Computed values

Formula; Symmetry; Functional; Remark; NbAu–VAu mixing energy (P4/mmm endmembers as reference) [meV atom⁻¹]
Nb3VAu4; I4/mmm, #139; r²SCAN; doubtful: the cells may be in different spin or electronic states, so their differences needn't come from the stated change; -17.02